Calculated properties

Q: What does DFT (PBE) give for AsAl2BN4 (space group Pm, No. 6)?
A: The CBM effective mass is 0.97 m0.

Task: estimate the DFT (PBE) result for TiNbC2 (space group P4/mmm, No. 123).
Answer: E_form -0.79 eV atom⁻¹

Task: estimate the DFT (PBEsol) result for cesium hexafluoroantimonate (space group R-3, No. 148).
Answer: lowest zone-centre optic mode frequency (negative when imaginary) 53.57 1/cm

Q: What does PET-OMAD-S (machine-learned potential) give for SnGeSi4P8 (space group Pm, No. 6)?
A: The mean atomic volume is 20.9 Å³/atom.

Task: estimate the DFT (PBE) result for In3Al2PSb4 (space group R3m, No. 160) (at the lattice parameters of In3Ga2PSb4) (remark: doubtful: the result may have an error that comes from the set-up or the analysis).
Answer: mean distance between the Al site and its first-shell neighbors 2.649 Å

Q: What does optB86b-vdW give for CoPdNi2Ge4 (space group Pm, No. 6) (uniaxial [100] strain of +0.75%)?
A: The calculated Eg is 0.00 eV.

Task: estimate the r2SCAN meta-GGA result for HfNF (space group F-43m, No. 216).
Answer: K0 236 GPa

Q: What does revPBE give for hcp titanium (uniaxial [1-100] strain of +1.5%) (remark: without LO-TO splitting)?
A: The highest Γ-point phonon frequency is 174 1/cm.

Task: estimate the EAM (force field) result for AgCuAl (space group P3m1, No. 156).
Answer: G_VRH 37.22 GPa, polycrystalline Young's modulus (Hill) 101.2 GPa, elastic constant C11 180.6 GPa, elastic constant C12 95.32 GPa, elastic constant C13 84.28 GPa and elastic constant C33 192.5 GPa

Q: What does DFT (PBEsol) give for SbAlP2 (space group Cm, No. 8)?
A: The E_form is -0.06 eV atom⁻¹.

Q: What does DFT (PBEsol) give for cubic LaAlO3 (space group Pm-3m) (+3% biaxial strain in the (110) plane, other dimensions held)?
A: The elastic strain energy is 27.80 meV atom⁻¹ and the ⟨σ∥⟩ (tension positive) is 13.27 GPa.

Task: estimate the DFT (PBE) result for Ga2AlPAs2 (space group P3m1) (+2.4% uniaxial strain along [0001], other dimensions held) (remark: without LO-TO splitting).
Answer: highest Γ-point phonon frequency 392 1/cm

Task: estimate the DFT-LDA result for cubic perovskite cesium lead fluoride (uniaxial [001] strain of +1.5%).
Answer: hole conductivity effective mass (directional harmonic mean) 0.329 m0

Q: What does DFT-LDA give for hafnium germanate (space group Cmmm, No. 65)?
A: The CBM effective mass is 0.36 m0.

Task: estimate the PET-OMat-S (machine-learned potential) result for chromium diantimonide (space group Fdd2, No. 43) (under biaxial strain of -3% in the (010) plane).
Answer: elastic strain energy 12.84 meV atom⁻¹ and ⟨σ∥⟩ (tension positive) -2.506 GPa

Q: What does PBE+D3(BJ) give for Al2Se3 (space group P-3m1) (+1.6% uniaxial strain along [1-100])?
A: The calculated Eg is 0.22 eV.
As measured, unstrained Al2Se3 (defect wurtzite, P63mc) has a band gap of 3.1 eV (300 K).

Task: estimate the vdW-DF result for HfSnS4 (space group P-4m2).
Answer: E_form -1.02 eV atom⁻¹

Q: What does DFT (PBEsol) give for a sheet of Mo2SSe3 (+2% in-plane uniaxial strain perpendicular to the shortest lattice vector)?
A: The in-plane lateral strain is -0.406 %.

Task: estimate the HSE06 hybrid DFT result for Pb2HfTiO6 (space group R3m, No. 160).
Answer: calculated Eg 4.13 eV

Q: What does PET-OMat-S (machine-learned potential) give for ZrSn2N4 (space group Pm, No. 6)?
A: The mean atomic volume is 17.2 Å³/atom.

Task: estimate the DFT (PBEsol) result for PtHg3Se3Te (space group P4/mmm, No. 123) (remark: doubtful).
Answer: mean density of states in a window of roughly ±0.2 eV centred on EF 0.448 states/eV per atom

Task: estimate the DFT (PBE) result for ZrTiN2 (space group P4/mmm, No. 123).
Answer: mean density of states in a window of roughly ±0.2 eV centred on EF 0.408 states/eV per atom and mean Fermi speed 7.441 10⁵ m/s

Task: estimate the DFT (PBEsol) result for a sheet of molybdenum diselenide (strained +1.5% along both in-plane axes).
Answer: workfunction 5.18 eV

Q: What does rev-vdW-DF2 give for In2NP (space group P-3m1, No. 164)?
A: The mean density of states in a window of roughly ±0.2 eV centred on EF is 0.404 states/eV per atom and the mean Fermi speed is 6.651 10⁵ m/s.

Task: estimate the DFT-LDA result for hcp Au (space group P63/mmc).
Answer: mean density of states in a window of roughly ±0.2 eV centred on EF 0.297 states/eV per atom, mean Fermi speed 12.93 10⁵ m/s, G_VRH 32.35 GPa, polycrystalline Young's modulus (Hill) 91.89 GPa, ΔE vs. FCC 10.17 meV atom⁻¹ and Hill-averaged Poisson ratio 0.420
As measured, Au (Fm-3m) has a shear modulus of 27 GPa (polycrystal, pure, annealed). As measured, Au (fcc, Fm-3m) has a Young's modulus of 81 GPa (293 K) and a Poisson's ratio of 0.42 (as drawn).

Task: estimate the DFT (PBE) result for Pb2HfZrO6 (space group R3m) (at 3 GPa).
Answer: volume change -2.266 %

Q: What does DFT (PBE) give for L12 Pd3Sn (space group Pm-3m)?
A: The G_VRH is 56.92 GPa, the polycrystalline Young's modulus (Hill) is 151.6 GPa, the elastic constant C11 is 207.2 GPa, the elastic constant C12 is 121.5 GPa, the elastic constant C44 is 68.83 GPa and the Hill-averaged Poisson ratio is 0.332.

Q: What does DFT (PBE) give for MgZn5Se6 (space group P3m1, No. 156)?
A: The calculated Eg is 1.85 eV.

Q: What does r2SCAN meta-GGA give for Rb4VO4 (space group P-1, No. 2)?
A: The max. atomic spin moment ms is 0.890 Bohr magnetons.

Task: estimate the DFT (PBEsol) result for MgPbS2 (space group R3m).
Answer: mean atomic volume 27.7 Å³/atom

Q: What does DFT (PBE) give for Ba3SrO4 (space group Pm-3m, No. 221)?
A: The mass per unit volume is 5.649 g/cc, the mean nearest-neighbour distance is 2.746 Å, the cell length a is 5.492 Å and the avg. NN distance at the Ba site (6 neighbors) is 2.746 Å.

Task: estimate the DFT (PBE) result for Cs4HFCl2 (space group Cmmm, No. 65) (remark: doubtful).
Answer: CBM effective mass 0.91 m0